[r²SCAN molecular dynamics] Mo(110), with half a layer of O in threefold hollows (2×1), one impact of a neutral 15 eV Ar atom, incident along the normal, on a line that passes 0.97 Å from Mo 0.1 Å below the top and 1.70 Å from Mo at the top, slab at 0 K, depths below the host's highest atom, negative above it (remark: one trajectory, not a mean): E_kin,slab(t = 52.7 fs) = 6.46 eV, E_kin,slab(t = 67.5 fs) = 4.75 eV, E_kin,slab(t = 81 fs) = 3.26 eV, E_kin,slab(t = 94.1 fs) = 3.25 eV, E_kin,slab(t = 107 fs) = 3.04 eV, E_kin,slab(t = 119.9 fs) = 2.48 eV
[r²SCAN molecular dynamics] β-Si3N4(0001) (clean, reconstructed surface), one impact of a neutral 25 eV Ar atom, θ_i = 0°, aim point 0.1 Å off the centre of the largest gap between the top atoms, impact parameters 0.24 Å to N (1.7 Å below the top) and 1.54 Å to Si (1.9 Å below the top), T = 0 K, depth zero at the host's topmost atom and positive inward (remark: one trajectory, not a mean): E_kin,slab(t = 1.2 fs) = 0.00 eV, E_kin,slab(t = 7.1 fs) = 0.00 eV, E_kin,slab(t = 13.1 fs) = 0.10 eV, E_kin,slab(t = 20 fs) = 3.34 eV, E_kin,slab(t = 21.6 fs) = 5.37 eV, E_kin,slab(t = 34.4 fs) = 7.36 eV
[r²SCAN molecular dynamics] H-passivated 2×1 Si(100) surface with each dimer atom capped by a single H, one impact of a neutral 25 eV Kr atom, polar angle 0°, aim 0.1 Å from highest Si, trajectory clearing H at 1.4 Å above the top by 0.58 Å and Si at the top by 0.10 Å, T_slab = 0 K, depth origin at the host's highest atom, positive downward (remark: one trajectory, not a mean): E_kin,slab(t = 435.9 fs) = 4.72 eV
[r²SCAN molecular dynamics] Si0.5Ge0.5(100)-(2×1), with one Cl on each dimer atom, one impact of a neutral 15 eV Ar atom, incident along the normal, on a line that passes 0.53 Å from Cl 2.0 Å above the top and 1.22 Å from Ge at the top, slab at 0 K, depths below the host's highest atom, negative above it (remark: one trajectory, not a mean): E_kin,slab(t = 1.3 fs) = 0.00 eV, E_kin,slab(t = 8.9 fs) = 0.00 eV, E_kin,slab(t = 16.6 fs) = 0.02 eV, E_kin,slab(t = 25 fs) = 0.70 eV, E_kin,slab(t = 29.2 fs) = 2.34 eV, E_kin,slab(t = 41.7 fs) = 5.01 eV
[r²SCAN molecular dynamics] α-quartz (SiO2) (0001) with 9.7 geminal silanols per nm² and 2.8 per nm² of added HCl, one impact of a neutral 25 eV Ar atom, perpendicular incidence, aimed 0.1 Å off the highest Si atom, path 1.83 Å from H (1.2 Å above the top) and 1.46 Å from H (0.7 Å above the top), substrate at 0 K, depths from the host's highest atom, positive downward, negative above (remark: the total energy wasn't well conserved; one trajectory, not a mean): E_kin,slab(t = 38.7 fs) = 2.86 eV, E_kin,slab(t = 48.8 fs) = 12.02 eV, E_kin,slab(t = 72.2 fs) = 12.02 eV, E_kin,slab(t = 123.5 fs) = 8.79 eV, E_kin,slab(t = 199.5 fs) = 8.51 eV, E_kin,slab(t = 250.7 fs) = 7.37 eV
[r²SCAN molecular dynamics] fluorinated m-HfO2(-111) (18.3 F/nm²), one impact of a neutral 25 eV Ar atom, off-normal angle 75°, line of incidence missing F at 1.8 Å above the top by 0.66 Å and F at 1.0 Å above the top by 1.29 Å, substrate at 0 K, z measured downward from the highest host atom, z < 0 above (remark: one trajectory, not a mean): E_kin,slab(t = 167.7 fs) = 4.13 eV, E_kin,slab(t = 209.7 fs) = 3.15 eV
[r²SCAN molecular dynamics] restructured form of amorphous Al2O3 with F, one impact of a neutral 25 eV Ar atom, θ = 0° from the surface normal, impact parameter b = 0.41 Å (Al, depth 1.6 Å) and 1.94 Å (O, depth 0.8 Å), T_slab = 0 K, depth = 0 at the topmost host atom, negative above (remark: one trajectory, not a mean; a learned potential made the glass): E_kin,slab(t = 240.5 fs) = 7.23 eV